Calculated properties

RPBE//rev-vdW-DF2 run on the reaction WOF4* → WF4* + O* on Si-terminated tetragonal WSi2(112) precovered with 14.5 Si per nm², 1.24 nm² cell (remark: the search may have missed a lower arrangement of the layer; only an estimate, as no saddle converged) finished: apparent activation energy relative to the gas-phase reactant = 0.96 eV
ωB97M-V/SMD//B3LYP-D4 run on aqueous cleavage of the Ga-O bond of [Ga(OH)3-OSi(OH)3]⁻ (a cluster model of a silicate of Ga) by F⁻, 3 extra explicit H2O, [etchant] = 1 M, incoming ligand coordinates to the metal first (remark: this method missed its lab check; continuum solvation is poor at so high a charge; includes the metal's uptake of water; the metal may hold too few waters; forms with a further bridge, which can be much lower, were left out) finished: product-complex free energy at 25 °C, referenced to the free reactants = 40.0 kJ/mol
PBEsol run on HfSiO4 (I41/amd), N migration by the vacancy mechanism, path: the lowest for long-range travel along one line, on O's site, paired with a vacancy of O, charge -1 (remark: a rival form or path lies close; not checked against measurements) finished: lowest principal value of the elastic dipole difference, saddle point minus orientation-averaged ground state (positive = expansive) = -0.3 eV, intermediate principal component of the activation elastic dipole, saddle point minus orientation-averaged ground state (positive if it expands the crystal) = 4.6 eV, largest eigenvalue of ΔPij = Pij(saddle) − ⟨Pij(ground state)⟩ averaged over orientations (positive for lattice expansion) = 14.7 eV
HSE06 ΔSCF on r²SCAN geometries run on zinc-blende GaP (F-43m), Cd on Ga's site next to a vacancy of P, charge +2, atom: P with 3 Ga at 2.32 to 2.36 Å and 1 Cd at 2.45 Å, 2.4 Å from the defect (remark: such values missed their lab check, which had only other elements; one k-point can split like atoms by about 0.3 eV) finished: P 2p core-level binding energy shift from the defect-free crystal = 0.16 eV